First-principles data

| formula | space group | method | remark | result |
|---|---|---|---|---|
| Cd$_{4}$MnTe$_{4}$Se | I$\bar{4}$ | r²SCAN+rVV10 shifted to the HSE06 gap | - | calculated absorption onset relative to the band gap 0.03 eV; energy at which direct absorption first reaches 10 per micrometre 2.82 eV; direct absorption coefficient at 589 nm 3.9 per μm; ideal solar conversion efficiency of a 0.5 micron thick PV cell without phonon-assisted absorption 24.7 % |
| CsTlCrCl$_{6}$ | P312 | r²SCAN+U+rVV10 shifted to the HSE06 gap | - | calculated absorption onset relative to the band gap 1.81 eV; energy at which direct absorption first reaches 10 per micrometre 2.87 eV; direct absorption coefficient at 589 nm 0.00 per μm; ideal solar conversion efficiency of a 0.5 micron thick PV cell without phonon-assisted absorption 1.8 % |
| C$_{10}$H$_{4}$N$_{4}$S$_{4}$ | P2$_{1}$/c | r²SCAN+rVV10 shifted to the HSE06 gap | - | calculated absorption onset relative to the band gap 0.00 eV; energy at which direct absorption first reaches 10 per micrometre 2.33 eV; direct absorption coefficient at 589 nm 0.00 per μm; ideal solar conversion efficiency of a 0.5 micron thick PV cell without phonon-assisted absorption 17.7 % |
| KAu$_{3}$Te$_{2}$ | P$\bar{3}$m1 | r²SCAN shifted to the HSE06 gap+SOC | - | calculated absorption onset relative to the band gap 0.75 eV; energy at which direct absorption first reaches 10 per micrometre 2.13 eV; direct absorption coefficient at 589 nm 9.6 per μm; ideal solar conversion efficiency of a 0.5 micron thick PV cell without phonon-assisted absorption 13.1 % |
| NaPaI$_{4}$ | C2/m | r²SCAN+rVV10 shifted to the HSE06 gap | - | calculated absorption onset relative to the band gap 0.10 eV; energy at which direct absorption first reaches 10 per micrometre 1.33 eV; ideal solar conversion efficiency of a 0.5 micron thick PV cell without phonon-assisted absorption 25.1 % |
| hexagonal delafossite AgFeO$_{2}$ | - | r²SCAN+U shifted to the HSE06 gap | - | calculated absorption onset relative to the band gap 0.27 eV; energy at which direct absorption first reaches 10 per micrometre 2.91 eV; direct absorption coefficient at 589 nm 0.00 per μm; ideal solar conversion efficiency of a 0.5 micron thick PV cell without phonon-assisted absorption 6.6 % |
| CaV$_{2}$O$_{4}$ | R3m | r²SCAN+U shifted to the HSE06 gap | - | calculated absorption onset relative to the band gap 0.15 eV; energy at which direct absorption first reaches 10 per micrometre 3.42 eV; direct absorption coefficient at 589 nm 0.00 per μm; ideal solar conversion efficiency of a 0.5 micron thick PV cell without phonon-assisted absorption 6.9 % |
| KSc$_{5}$Se$_{8}$ | C2/m | r²SCAN+rVV10 shifted to the HSE06 gap | - | calculated absorption onset relative to the band gap 0.43 eV; energy at which direct absorption first reaches 10 per micrometre 2.81 eV; direct absorption coefficient at 589 nm 0.11 per μm; ideal solar conversion efficiency of a 0.5 micron thick PV cell without phonon-assisted absorption 13.1 % |
| MnCr$_{2}$Se$_{3}$S | Cm | r²SCAN shifted to the HSE06 gap | - | calculated absorption onset relative to the band gap 0.25 eV; energy at which direct absorption first reaches 10 per micrometre 2.04 eV; direct absorption coefficient at 589 nm 13 per μm; ideal solar conversion efficiency of a 0.5 micron thick PV cell without phonon-assisted absorption 23.9 % |
| BaSe$_{2}$ | I4/mmm | r²SCAN+rVV10 shifted to the HSE06 gap | - | calculated absorption onset relative to the band gap 0.10 eV; energy at which direct absorption first reaches 10 per micrometre 2.81 eV; direct absorption coefficient at 589 nm 2.0 per μm; ideal solar conversion efficiency of a 0.5 micron thick PV cell without phonon-assisted absorption 19.5 % |
| CrTcF$_{6}$ | C2/m | r²SCAN+U shifted to the HSE06 gap | - | calculated absorption onset relative to the band gap 0.11 eV; energy at which direct absorption first reaches 10 per micrometre 2.27 eV; direct absorption coefficient at 589 nm 6.2 per μm; ideal solar conversion efficiency of a 0.5 micron thick PV cell without phonon-assisted absorption 24.6 % |
| TlCrSnBr$_{6}$ | P312 | r²SCAN+U+rVV10 shifted to the HSE06 gap | - | calculated absorption onset relative to the band gap 0.08 eV; energy at which direct absorption first reaches 10 per micrometre 2.87 eV; direct absorption coefficient at 589 nm 3.4 per μm; ideal solar conversion efficiency of a 0.5 micron thick PV cell without phonon-assisted absorption 15.3 % |
| Cs$_{2}$RbHg$_{2}$Br$_{7}$ | I4/mmm | r²SCAN+rVV10 shifted to the HSE06 gap | - | calculated absorption onset relative to the band gap 1.05 eV; energy at which direct absorption first reaches 10 per micrometre 3.53 eV; direct absorption coefficient at 589 nm 6.2 per μm; ideal solar conversion efficiency of a 0.5 micron thick PV cell without phonon-assisted absorption 8.0 % |
| RbBiMnTe3 | P21/m | r²SCAN+rVV10 shifted to the HSE06 gap | - | calculated absorption onset relative to the band gap 0.35 eV; energy at which direct absorption first reaches 10 per micrometre 2.52 eV; direct absorption coefficient at 589 nm 0.00 per μm; ideal solar conversion efficiency of a 0.5 micron thick PV cell without phonon-assisted absorption 15.5 % |
| Ho$_{2}$Te$_{3}$ | Fddd | r²SCAN+rVV10 shifted to the HSE06 gap | 4f levels left out | calculated absorption onset relative to the band gap 0.94 eV; energy at which direct absorption first reaches 10 per micrometre 2.28 eV; direct absorption coefficient at 589 nm 1.5 per μm; ideal solar conversion efficiency of a 0.5 micron thick PV cell without phonon-assisted absorption 11.1 % |
| Tl$_{3}$MnV$_{2}$F$_{9}$ | P$\bar{3}$m1 | r²SCAN+U shifted to the HSE06 gap | - | calculated absorption onset relative to the band gap 1.13 eV; energy at which direct absorption first reaches 10 per micrometre 5.66 eV; direct absorption coefficient at 589 nm 0.00 per μm; ideal solar conversion efficiency of a 0.5 micron thick PV cell without phonon-assisted absorption 3.6 % |